double perovskite strontium chromium rhenium oxide (I4/m, no. 87)
functional: r2SCAN+U
net moment: 0.10 μB/atom
experimental value: saturation moment per atom 0.086 μB (double perovskite, 4.2 K, at 5 T, 76.7% B-site order)

Al3Y2Li5Si4 (Immm, no. 71)
functional: DFT-PBE
net moment: 0.00 μB/atom